Computed values

Calculations on the reaction O-H* + Ta(NtBu)(NMe2)3 → O-Ta(NHtBu)(NMe2)3* (Ta(NtBu)(NMe2)3 = (tert-butylimido)tris(dimethylamido)tantalum) on SiOCH, modeled as methylated amorphous SiO2 with 2.8 Si-CH3 and 1.4 OH per nm² (1.45 nm² surface unit cell, gas-phase pressure of 10 Pa) with transition-state theory on rev-vdW-DF2//r2SCAN+rVV10 (remark: this method missed its lab check on sticking probabilities; one patch of a glass that a learned potential made; the product can fall back, so it assumes a further step that takes 1 s; the slab may have a lower form; with estimated vibrations) yield a log10(net TOF / s⁻¹) at 150 °C, without competing reactions of 1.9, a log10(net TOF / s⁻¹) at 250 °C, without competing reactions of -1.7, a log10(net TOF / s⁻¹) at 350 °C, without competing reactions of -4.4 and a log10(net TOF / s⁻¹) at 450 °C, without competing reactions of -6.2.
Calculations on the aqueous cleavage of the Hf-O bond of Hf(OH)3-OTi(OH)3 (a cluster model of doped or mixed HfO2) by HF (3 further explicit waters, etchant at 1 mol/L, a path on which the metal first binds the new group) with ωB97M-V/SMD//B3LYP-D4 (remark: this method missed its lab check; includes the metal's uptake of water; the metal may hold too few waters; forms with a further bridge, which can be much lower, were left out) yield an electronic energy ΔE of the prereaction complex referenced to the free reactants of -129.4 kJ mol⁻¹, an electronic energy of the first transition state (Hf-F bond formation) relative to the separated reactants of -113.8 kJ mol⁻¹, a ΔE_elec(separated reactants → IM1, bond unbroken, new metal-bound group other than H2O) of -174.9 kJ mol⁻¹, an electronic energy change from the isolated reactants to transition state 2 (hydrogen transfer) of -123.5 kJ mol⁻¹, an electronic energy of the second intermediate (bond intact, new non-water ligand on the metal) relative to separated reactants of -153.0 kJ mol⁻¹ and an electronic energy change from the separated reactants to transition state 3 (Hf-O bond dissociation) of -102.7 kJ mol⁻¹.
Calculations on COH(a) → CO(a) + H(a) on the Ir(211) facet with harmonic transition-state theory on r2SCAN+rVV10//rev-vdW-DF2 (remark: the same calculation in rev-vdW-DF2 missed its lab check on barriers) yield a base-10 logarithm of the forward reaction rate constant in s⁻¹ at 200 °C of 9.7, a base-10 logarithm of the forward reaction rate constant in s⁻¹ at 300 °C of 10.2, a base-10 logarithm of the forward reaction rate constant in s⁻¹ at 400 °C of 10.6 and a log10 of the reverse rate constant in s⁻¹ at 300 °C, per site at unit coverages of -2.5.
Calculations on gaseous Nb(SH)2 (name: bis(sulfanyl)niobium) with B2GP-PLYP-D3(BJ)//ωB97X-D3(BJ) (remark: not checked against measurements; a ground state's spin is unsure) yield an adiabatic EA of 1.38 eV and a vertical detachment energy (VDE) of the anion of 1.78 eV.
Calculations on tungsten disilicide (I4/mmm, No. 139) (C11b lattice, shear plane (110), shear direction [1-11], 4 GPa isotropic pressure maintained, all other σ_ij relaxed, σ and ε taken from the pressurized state) with r2SCAN meta-GGA yield a strain enthalpy at 1.4% shear strain of 1.7 meV/atom, a strain enthalpy at 3.5% shear strain of 10.7 meV/atom, a strain enthalpy at 7% shear strain of 42.3 meV/atom, a strain enthalpy at 10.5% shear strain of 92.9 meV/atom, a strain enthalpy at 14% shear strain of 159.4 meV/atom and a strain enthalpy at 17.5% shear strain of 238.1 meV/atom.
Calculations on tetragonal (P42/nmc) Hf0.5Zr0.5O2 with Lu on 6.25% of the cation sites and compensating vacancies on 1.56% of the O sites (stress-free, one quasi-random Hf15Zr15Lu2O63 cell) with r2SCAN+rVV10 yield an ECN of Lu of 7.6, an average bond length l_av of Lu of 2.281 angstrom, an ECN of Hf of 6.6, an average bond length l_av of Hf of 2.138 angstrom, an ECN of Zr of 6.9 and an average bond length l_av of Zr of 2.161 angstrom.
Calculations on one N atom replacing one O atom in amorphous In-Zn oxide (In:Zn atomic ratio 1:1) (at an O position whose bonds to In were 2.10, 2.14, 2.17 and 2.18 Å long before the defect was created) with HSE06 hybrid DFT (remark: a learned potential made the glass; not checked against measurements, and a related check on crystals missed; a single hole may be bound too weakly; one site in one model) yield a charge-state transition level (1+/0) under the CBM of -0.04 eV, a charge-state transition level (0/1-) under the CBM of 0.95 eV, a charge-state transition level (1+/0) referenced to the VBM of 2.04 eV and a charge-state transition level (0/1-) referenced to the VBM of 1.04 eV.
Calculations on the vacancy–As complex (V(Ge)–As(Ge)) in rutile germanium dioxide (P4_2/mnm, No. 136) (ground-state configuration in each charge state) with DD-r2SCAN (remark: the supercell may bias an open shell's anisotropy; not checked against measurements) yield a strain derivative of the defect formation energy, dE_f/dε, for biaxial tension in the (001) plane, q = -2, E_F at the VBM of -169 meV/%, a lowest slope of formation energy vs. tensile strain among defect orientations, uniaxial stress along [100], charge -2, Fermi level at the valence band maximum of -56 meV/% and a strain coefficient of the formation energy (tension positive) for uniaxial loading along [100] with free lateral relaxation, most positive over orientations, charge -2, Fermi level at E_V of -32 meV/%.